Simulation summary

[r2SCAN+rVV10] EuHgGeSe4 [#40]: avg. Bader charge (Eu) = 1.53 e, avg. Bader charge (Hg) = 0.44 e, avg. Bader charge (Ge) = 1.02 e, avg. Bader charge (Se) = -0.75 e
[r²SCAN] BaAg5Sn7 [#44]: avg. Bader charge (Ba) = 1.21 e, avg. Bader charge (Ag) = -0.21 e, avg. Bader charge (Sn) = -0.03 e
[r²SCAN] Sc2MgPt4Ga [#123]: avg. Bader charge (Sc) = 1.67 e, avg. Bader charge (Mg) = 1.61 e, avg. Bader charge (Pt) = -1.38 e, avg. Bader charge (Ga) = 0.57 e
[r²SCAN] VNiRuPt [#47]: avg. Bader charge (V) = 1.27 e, avg. Bader charge (Ni) = 0.01 e, avg. Bader charge (Ru) = -0.28 e, avg. Bader charge (Pt) = -1.00 e
[r²SCAN] Ag2ZrSeS2 [#12]: avg. Bader charge (Ag) = 0.37 e, avg. Bader charge (Zr) = 2.09 e, avg. Bader charge (Se) = -0.95 e, avg. Bader charge (S) = -0.94 e
[r2SCAN+rVV10] PdSnS3 [#12]: avg. Bader charge (Pd) = 0.37 e, avg. Bader charge (Sn) = 1.54 e, avg. Bader charge (S) = -0.64 e
[r2SCAN+rVV10] C5H4N4O [C2/c]: avg. Bader charge (C) = 0.41 e, avg. Bader charge (H) = 0.25 e, avg. Bader charge (O) = -0.72 e, avg. Bader charge (N) = -0.58 e
[r²SCAN] Ca2Pt4InSb3 [#115]: avg. Bader charge (Ca) = 1.47 e, avg. Bader charge (Pt) = -1.14 e, avg. Bader charge (In) = 0.63 e, avg. Bader charge (Sb) = 0.33 e
[r²SCAN] La6Al2C [#225]: avg. Bader charge (La) = 0.93 e, avg. Bader charge (Al) = -1.76 e, avg. Bader charge (C) = -1.93 e
[r2SCAN+U] K4U3MoO12 [#139]: avg. Bader charge (K) = 0.85 e, avg. Bader charge (U) = 2.94 e, avg. Bader charge (Mo) = 2.04 e, avg. Bader charge (O) = -1.19 e
[r²SCAN] Ca3IrCu2 [#62]: avg. Bader charge (Ca) = 1.32 e, avg. Bader charge (Ir) = -1.77 e, avg. Bader charge (Cu) = -1.09 e
[r²SCAN] LiIrCdH6 [#216]: avg. Bader charge (Li) = 0.91 e, avg. Bader charge (Ir) = -0.11 e, avg. Bader charge (Cd) = 1.02 e, avg. Bader charge (H) = -0.30 e
[r²SCAN] YTiRu2 [#123]: avg. Bader charge (Y) = 1.47 e, avg. Bader charge (Ti) = 1.43 e, avg. Bader charge (Ru) = -1.45 e
[r2SCAN+rVV10] Sr3Mg2Sb4 [#12]: avg. Bader charge (Sr) = 1.41 e, avg. Bader charge (Mg) = 1.53 e, avg. Bader charge (Sb) = -1.82 e
[r²SCAN] Mg13Au2 [#2]: avg. Bader charge (Mg) = 0.70 e, avg. Bader charge (Au) = -4.55 e
[r²SCAN] Zr6C2NSe3 [#12]: avg. Bader charge (Zr) = 1.73 e, avg. Bader charge (C) = -2.25 e, avg. Bader charge (N) = -1.97 e, avg. Bader charge (Se) = -1.30 e
[r²SCAN] BaIrGe [#198]: avg. Bader charge (Ba) = 1.27 e, avg. Bader charge (Ir) = -1.25 e, avg. Bader charge (Ge) = -0.02 e
[r²SCAN] FeNi15Cu4 [P4/mmm]: avg. Bader charge (Fe) = 0.53 e, avg. Bader charge (Ni) = -0.05 e, avg. Bader charge (Cu) = 0.04 e
[r2SCAN+U] LuMnO3 (lutetium manganite) [#62]: avg. Bader charge (Lu) = 2.21 e, avg. Bader charge (Mn) = 1.80 e, avg. Bader charge (O) = -1.34 e
[r2SCAN+rVV10] Ac4N2S3 [#58]: avg. Bader charge (Ac) = 2.00 e, avg. Bader charge (N) = -1.85 e, avg. Bader charge (S) = -1.43 e
[r²SCAN] CeAu2Cd [#225]: avg. Bader charge (Ce) = 1.61 e, avg. Bader charge (Au) = -0.94 e, avg. Bader charge (Cd) = 0.26 e
[r²SCAN] Ca3Al2N4 [#19]: avg. Bader charge (Ca) = 1.44 e, avg. Bader charge (Al) = 2.45 e, avg. Bader charge (N) = -2.30 e
[r2SCAN+rVV10] C6H8Mn3O10P2 [#14]: avg. Bader charge (Mn) = 1.57 e, avg. Bader charge (H) = 0.06 e, avg. Bader charge (C) = 0.34 e, avg. Bader charge (P) = 3.65 e, avg. Bader charge (O) = -1.45 e
[r2SCAN+rVV10] Ba2PF [P3m1]: avg. Bader charge (Ba) = 1.37 e, avg. Bader charge (P) = -1.84 e, avg. Bader charge (F) = -0.90 e